PBE+U gives TiO2 (#152) (remark: doubtful: it includes the strain energy of another functional's geometry) an E − E_rutile of 51.26 meV per atom.